InGaAl2AsP2Sb (space group Pm) (2 + 2 superlattice) was studied in DFT-LDA (remark: doubtful: the gap is so narrow that the bands may be inverted), where its reciprocal of the direction-averaged inverse hole effective mass equals 0.156 m0.
Within GGA-PBEsol, orthorhombic indium monobromide (InBr) (space group No. 63) is found to have a conduction-band effective mass of 0.19 m0.
Within PBE+D3(BJ), a 2D sheet of CdInAlS4 (bilayer, 0° twist, S atop S) is found to have a computed band-gap energy of 0.89 eV.
A 2D sheet of niobium(IV) sulfide (NbS2) (180°-twisted bilayer, S-on-Nb stacking) was studied in DFT-LDA, where its electronic density of states near the Fermi level (within about 0.2 eV) equals 0.643 states/eV per atom.